Computed values

With HSE06 ΔSCF on r2SCAN geometries, we obtain for a complex of a scandium dopant on an aluminum site and a titanium dopant on an aluminum site in w-aluminium nitride (charge +1, atom: Ti with 4 N at 1.90 to 1.94 Å, part of the defect) (remark: such values missed their lab check, which had only other elements) a Ti 2p BE shift referenced to the titanium-on-aluminum defect with charge +1 of -0.08 eV.
With rev-vdW-DF2, we obtain for the H2O* → OH* + H* step on rhodium(111) carrying 2.5 preadsorbed N,N'-dimethylacetamidinate (Me-amd) ligands per nm² (1.57 nm² cell, Me-amd: N,N'-dimethylacetamidinate) (remark: this method missed its lab check on clean surfaces' barriers) a barrier height from the adsorbed reactant to the transition state of 0.86 eV and a reverse barrier height, Eb,rev, from products at infinite separation on the surface of 0.85 eV.
Calculations on the prereaction complex for gas-phase formation of Mo(SiH3)2I4 from MoI4 and Si2H6 by oxidative addition (OA) (triplet) with PW6B95-D3(BJ)//ωB97X-D3(BJ) (remark: not checked against measurements) yield a H_rel (298 K, separated reactants as zero) of -17.1 kJ mol⁻¹.
Calculations on P on Ge's site next to a vacancy of Si in zinc-blende SiGe in F-43m (an ordered alloy, net spin 0 μB at charge +1 and 1 μB at charge 0) with DD-r2SCAN yield an E(+/0) - E_VBM of 0.08 eV and an E_CBM - E(+/0) of 1.02 eV.